First-principles data

MgPt₃ (space group Cmmm); r²SCAN; abs. cross section per particle volume (small sphere in water, 400–700 nm) 20 μm²/μm³; abs. cross section per particle volume (small sphere in water, 700–1350 nm) 3.3 μm²/μm³
Dy₄Ni₁₃C₄ (space group Cmmm); r²SCAN; real part of the relative permittivity at 633 nm -1.2; imaginary permittivity ε″ at 633 nm 20
Hf(SeO₃)₂ (space group P2₁/c); r²SCAN; r2SCAN band gap without spin-orbit coupling 4.66 eV
K2Li4SbAs (space group Pmm2); r2SCAN shifted to the HSE06 gap; calculated optical absorption onset relative to Eg 0.65 eV; threshold energy for direct absorption of 10 per micrometer 2.64 eV; linear absorption coefficient (direct transitions, 589 nm) 2.2 per μm; theoretical maximum power conversion efficiency of a 0.5 μm thick solar cell from direct absorption 20.2 %
K₃NaNp₂O₉ (space group P3̄m1); r2SCAN shifted to the HSE06 gap+SOC; zero-frequency electronic refractive index 2.04; electronic contribution to the dielectric constant 4.17; real part of the complex refractive index at 589 nm 2.15; optical birefringence (λ → ∞) 0.014; birefringence (λ = 589 nm) 0.023; threshold energy for direct absorption of 1 per micrometer 2.54 eV
Nb₂RhPd (space group P4/mmm); r²SCAN; electronic density of states at the Fermi level N(EF) 0.85 per eV per atom
Sr₂La₄Mg₂RuO₁₂ (space group P4/nmm); r²SCAN; V/N 14 Å³ per atom
YNpO4(OH)2 (space group P-1); r²SCAN; r2SCAN band gap without spin-orbit coupling 1.35 eV
La₂O₂(SeO₄) (space group C2/c); r2SCAN shifted to the HSE06 gap; zero-frequency electronic refractive index 1.93; electronic contribution to the dielectric constant 3.71; real part of the complex refractive index at 589 nm 1.96; optical birefringence (λ → ∞) 0.024; birefringence (λ = 589 nm) 0.025; V-number 44
Sr₅YIn₆ (space group Immm); r²SCAN; unscreened free-carrier plasma energy ħω_p 3.60 eV; lowest unscreened intraband plasma energy over electric-field directions 3.10 eV; lowest plasmon frequency 10.27 eV; plasmonic quality factor −ε1/ε2 at 633 nm 0.40; opaque-surface solar absorptance α_sol 37 %; visible transmittance T_vis at a film thickness of 10 nm 29 %
C₈H₁₂Br₄Se (space group P1̄); r2SCAN+rVV10; V/N 12 Å³ per atom
C10H20N2NiS4 (space group P21/c); r2SCAN+rVV10; ΔE(VB1–VB2) 0.00 eV
PbCdMn₂Br₈ (space group P2/m); r2SCAN+U+rVV10 shifted to the HSE06 gap; index of refraction at 589 nm for light polarized 41° from the c-axis 2.15; RI at 589 nm (vibration direction 42° from a) 2.16; b-axis refractive index at 589 nm 2.17
BiAlTaO₆ (space group P312); r²SCAN; electric field gradient Vzz at Bi -5.64 ×10²¹ V/m²; EFG asymmetry parameter η at the Bi site 0.00; magnitude of the Bi quadrupole coupling constant 57.6 MHz; highest pure quadrupole resonance frequency of bismuth 9.60 MHz; electric field gradient Vzz at Al 0.22 ×10²¹ V/m²; EFG asymmetry parameter η at the Al site 0.00
Bi3In5S12 (space group C2/m); r²SCAN; conduction-band effective mass 0.93 mₑ
La₆CoIrSn₂ (space group C2/m); r²SCAN; DOS at EF with SOC 0.62 per eV per atom